DFT results

tetragonal Cd₃P₂, r²SCAN-relaxed geometry
functional: G₀W₀@r2SCAN, plus r2SCAN's shift by spin-orbit coupling
calculated least direct gap: 0.44 eV
experiment: band gap 0.56 eV (tetragonal, low temperature, from Kane-model analysis, optical measurements)